Calculated properties

- gaseous YF3, name: yttrium trifluoride: ωB97M-V//ωB97X-D3(BJ) change in the cation's energy on relaxing from the neutral's geometry -1.14 eV, change in the anion's energy on relaxing from the neutral's geometry -0.21 eV
- gaseous c-C5F10, name: decafluorocyclopentane: ωB97M-V//ωB97X-D3(BJ) change in the cation's energy on relaxing from the neutral's geometry -0.94 eV
- gaseous SnMe2Br, name: bromodimethyltin: ωB97M-V//ωB97X-D3(BJ) change in the cation's energy on relaxing from the neutral's geometry -0.97 eV, change in the anion's energy on relaxing from the neutral's geometry -0.68 eV
- gaseous CF3CH=CHCF3, name: (E)-1,1,1,4,4,4-hexafluoro-2-butene: ωB97M-V//ωB97X-D3(BJ) change in the cation's energy on relaxing from the neutral's geometry -0.43 eV
- gaseous B(OiPr)2, name: diisopropoxoboron: ωB97M-V//ωB97X-D3(BJ) change in the cation's energy on relaxing from the neutral's geometry -2.04 eV, change in the anion's energy on relaxing from the neutral's geometry -0.32 eV
- gaseous NbO(NH2)2, name: diamidooxoniobium: ωB97M-V//ωB97X-D3(BJ) change in the cation's energy on relaxing from the neutral's geometry -0.33 eV, change in the anion's energy on relaxing from the neutral's geometry -0.06 eV
- gaseous RuI(CO)3, name: tricarbonyliodoruthenium: ωB97M-V//ωB97X-D3(BJ) change in the cation's energy on relaxing from the neutral's geometry -0.74 eV, change in the anion's energy on relaxing from the neutral's geometry -0.18 eV
- gaseous TiEtCl2, name: dichloro(ethyl)titanium: ωB97M-V//ωB97X-D3(BJ) change in the cation's energy on relaxing from the neutral's geometry -0.25 eV, change in the anion's energy on relaxing from the neutral's geometry (the anion is rearranged) -0.59 eV
- gaseous ReF2, name: rhenium difluoride: ωB97M-V//ωB97X-D3(BJ) change in the cation's energy on relaxing from the neutral's geometry -0.83 eV, change in the anion's energy on relaxing from the neutral's geometry -0.03 eV
- gaseous SnMe3(NH2), name: amidotrimethyltin: ωB97M-V//ωB97X-D3(BJ) change in the cation's energy on relaxing from the neutral's geometry -0.68 eV
- gaseous RhCp(CO)(CNMe), name: carbonyl(cyclopentadienyl)(methyl isocyanide)rhodium: ωB97M-V//ωB97X-D3(BJ) change in the cation's energy on relaxing from the neutral's geometry -0.33 eV
- gaseous AlMeCl2, name: dichloro(methyl)aluminium: ωB97M-V//ωB97X-D3(BJ) change in the cation's energy on relaxing from the neutral's geometry -0.91 eV
- gaseous [ZnBr2]2, name: zinc dibromide dimer: ωB97M-V//ωB97X-D3(BJ) change in the cation's energy on relaxing from the neutral's geometry -0.23 eV, change in the anion's energy on relaxing from the neutral's geometry (the anion is rearranged) -1.35 eV
- gaseous AlH(OSiH3), name: hydrido(siloxo)aluminium: ωB97M-V//ωB97X-D3(BJ) change in the cation's energy on relaxing from the neutral's geometry -0.99 eV, change in the anion's energy on relaxing from the neutral's geometry -0.41 eV
- gaseous AlMe(OMe), name: methoxo(methyl)aluminium: ωB97M-V//ωB97X-D3(BJ) change in the cation's energy on relaxing from the neutral's geometry -0.95 eV, change in the anion's energy on relaxing from the neutral's geometry -0.29 eV
- gaseous SF5Cl, name: chloropentafluorosulfur: ωB97M-V//ωB97X-D3(BJ) change in the cation's energy on relaxing from the neutral's geometry -0.88 eV, change in the anion's energy on relaxing from the neutral's geometry -1.78 eV
- gaseous MgF(OH), name: fluoro(hydroxo)magnesium: ωB97M-V//ωB97X-D3(BJ) change in the cation's energy on relaxing from the neutral's geometry -0.47 eV, change in the anion's energy on relaxing from the neutral's geometry -0.32 eV
- gaseous Al(O2CH)2, name: bis(formato)aluminium: ωB97M-V//ωB97X-D3(BJ) change in the cation's energy on relaxing from the neutral's geometry -1.57 eV, change in the anion's energy on relaxing from the neutral's geometry (the anion is rearranged) -1.04 eV
- gaseous Si(vinyl)4, name: tetravinylsilane: ωB97M-V//ωB97X-D3(BJ) change in the cation's energy on relaxing from the neutral's geometry (the cation is rearranged) -2.13 eV
- gaseous La(SMe)3, name: tris(methanethiolato)lanthanum: ωB97M-V//ωB97X-D3(BJ) change in the cation's energy on relaxing from the neutral's geometry -0.92 eV, change in the anion's energy on relaxing from the neutral's geometry -0.09 eV
- gaseous Si(OMe)3(O2CH), name: (formato)trimethoxysilane: ωB97M-V//ωB97X-D3(BJ) change in the cation's energy on relaxing from the neutral's geometry -1.02 eV
- gaseous CrO, name: chromium monoxide: ωB97M-V//ωB97X-D3(BJ) change in the cation's energy on relaxing from the neutral's geometry -0.03 eV
- gaseous BuPO3H2, name: butylphosphonic acid: ωB97M-V//ωB97X-D3(BJ) change in the cation's energy on relaxing from the neutral's geometry (the cation is rearranged) -2.06 eV
- gaseous GaFCl2, name: dichlorofluorogallium: ωB97M-V//ωB97X-D3(BJ) change in the cation's energy on relaxing from the neutral's geometry -0.64 eV, change in the anion's energy on relaxing from the neutral's geometry -1.40 eV